{"formula": "GaIn2P3", "sg": "P3m1", "case": "-0.75% (0001) biaxial strain", "xc": "DFT-r2SCAN", "average volume per atom [Å³/atom]": 23.6}